DFT results

cadmium-doped GaP (F-43m) with a dopant concentration of 7.7×10²⁰ atoms/cm³ (3.12% of the gallium replaced), neutral dopants in a periodic supercell, undoped r2SCAN lattice parameters, without SOC by LAK on r2SCAN geometries (remark: not checked against measurements) → Fermi level below the valence band edge (undoped host with as many holes in jellium) 0.207 eV
beryllium-doped c-BN (F-43m) (Be on 1.56% of B sites, 1.3×10²¹ Be atoms per cm³), neutral dopants in a periodic supercell, undoped r2SCAN lattice parameters, without SOC by HSE06 on r2SCAN geometries (remark: not checked against measurements) → Fermi level below the valence band edge (undoped host with as many holes in rigid bands) 0.209 eV, density of states at the Fermi level (undoped host with as many holes in rigid bands) 9.6e+21 per eV per cm³
BAs (F-43m) with 6.25% of the B atoms replaced by Be (2.3×10²¹ cm⁻³), neutral dopants in a periodic supercell, undoped r2SCAN lattice parameters, without SOC by TASK on r2SCAN geometries (remark: not checked against measurements) → Fermi level below the valence band edge (undoped host with as many holes in rigid bands) 0.669 eV, density of states at the Fermi level (undoped host with as many holes in rigid bands) 5.8e+21 per eV per cm³
InSb (F-43m) with Zn on 3.12% of the In sites (4.5×10²⁰ cm⁻³), periodic array of neutral dopants, at the undoped r2SCAN+rVV10 lattice, no spin-orbit coupling by TASK on r2SCAN geometries (remark: not checked against measurements) → Fermi level below the valence band edge (undoped host with as many holes in rigid bands) 0.210 eV, density of states at the Fermi level (undoped host with as many holes in rigid bands) 3.4e+21 per eV per cm³